1. H/Ge(110), neutral Al atom on Ge's site, lateral cell area of 1.36 nm²: r2SCAN+rVV10 (remark: this method missed its lab check) surface segregation energy referenced to layer 6, negative if favored 0.16 eV, segregation energy from the 6th to the 2nd atomic layer, negative if favorable 0.06 eV, E(layer 3) − E(layer 6) 0.03 eV, E(layer 4) − E(layer 6) 0.00 eV, segregation energy from the sixth atomic layer to the top atomic layer, with that site's H gone to the gas as ½ H2 (negative if favourable) 0.20 eV
2. Cl/Si(110), neutral Al atom on Si's site, lateral cell area of 1.25 nm²: r2SCAN+rVV10 (remark: this method missed its lab check; includes the strain of a crowded layer) surface segregation energy referenced to layer 6, negative if favored -0.56 eV, segregation energy from the 6th to the 2nd atomic layer, negative if favorable 0.01 eV, E(layer 3) − E(layer 6) -0.07 eV, E(layer 4) − E(layer 6) -0.06 eV, segregation energy from the sixth atomic layer to the top atomic layer, with that site's Cl gone to the gas as ½ Cl2 (negative if favourable) 1.20 eV